At the DFT-r2SCAN level, rock-salt ZrC shows a calculated band gap Eg of 0.0 eV. At the DFT-HSE06 level, Li4CuAgSb2 (P-4m2, #115) shows a calculated band gap Eg of 0.8 eV. At the r²SCAN+rVV10 level, RbSbTe4 (P-1, #2) shows a calculated band gap Eg of 0.5 eV. At the r²SCANh level, tetragonal SnO shows a calculated band gap Eg of 0.8 eV. As measured, SnO (P4/nmm) has a band gap of 0.7 eV. According to DFT-HSE06, Sn4O7 (P4_2/m, #84) has a calculated band gap Eg of 1.0 eV. According to TASK, CuPS (P6_1, #169) has a calculated band gap Eg of 0.8 eV. According to HSEsol, Ga2GeO5 (C2/m, #12) has a calculated band gap Eg of 4.8 eV. According to DFT-HSE06, (NH4)3Pb3BiTe4F4 (P3m1) has a calculated band gap Eg of 0.6 eV. At the DFT-PBEsol level, Cu3Si (I4/mmm) shows a calculated band gap Eg of 0.0 eV. According to DFT-r2SCAN, La3NiRh2P3 (P63/mmc) has a calculated band gap Eg of 0.0 eV. According to DFT-HSE06, PdSeS (P2_12_12_1, #19) has a calculated band gap Eg of 0.8 eV. When PdSeS (PdS2 type) is measured, the band gap is 0.65 eV. According to DFT-HSE06, BaAs2O6 (P-31m, #162) has a calculated band gap Eg of 5.5 eV.